Calculations on the lead tin oxide Pb5SnO8 in P2/m with a photovoltaic cell's simulation (drift-diffusion, with HSE06's gap and AMSET on r2SCAN's bands) yield a cell efficiency under the laser at 450 nm of 36.8 %, a fill factor under the laser at 450 nm of 85 %, a short-circuit current per watt under the laser at 450 nm of 341 mA/W and an open-circuit voltage under the laser at 450 nm of 1.27 V.
With a photovoltaic cell's simulation (drift-diffusion, with HSE06's gap and AMSET on r2SCAN's bands), we obtain for the magnesium cadmium selenide MgCdSe2 in Pna2_1 (light: 450, lifetime: 1, gap: HSE06, bands: semilocal) a cell efficiency under the laser at 450 nm of 61.8 %, an open-circuit voltage under the laser at 450 nm of 2.07 V, a short-circuit current per watt under the laser at 450 nm of 345 mA/W and a fill factor under the laser at 450 nm of 86 %.
Calculations on SiAsS in P-1 with a photovoltaic cell's simulation (drift-diffusion, with HSE06's gap and AMSET on r2SCAN's bands) yield a cell efficiency under the laser at 450 nm of 43.6 %, a fill factor under the laser at 450 nm of 86 %, a short-circuit current per watt under the laser at 450 nm of 360 mA/W and an open-circuit voltage under the laser at 450 nm of 1.41 V.